At the r2SCAN+rVV10 level, a Cl atom (in Cl3Hf; bonded to Hf, and to W of the surface) of the adsorbed product of the step HfCl4 → HfCl3* + Cl* on W(110), with half a layer of O in threefold hollows (2×1) (coverage 0.88 per nm²) (remark: the product may have lower forms) shows a Cl–Hf bond length of 2.44 Å, an interatomic distance of the Cl-W bond (adsorbate to substrate) of 2.59 Å and a height h above the top non-H atom of the adsorbate-free slab of 1.4 Å.
According to r2SCAN+rVV10, a Cl atom (bonded to Hf; one of 4 alike) of intact adsorbed HfCl4 on α-cristobalite SiO2(101) with 4.9 OCH3 per nm² (coverage 0.61 per nm²) has a Cl–Hf bond length of 2.38 Å and a height h above the top non-H atom of the adsorbate-free slab of 0.0 Å.
At the r2SCAN+rVV10 level, a Cl atom (bonded to Hf; one of 4 alike) of intact adsorbed HfCl4 on β-Si3N4(0001) with 6.0 Si-H and 6.0 NH per nm² (coverage 0.67 per nm²) shows a Cl–Hf bond length of 2.31 Å and a height h above the top non-H atom of the adsorbate-free slab of 2.7 Å.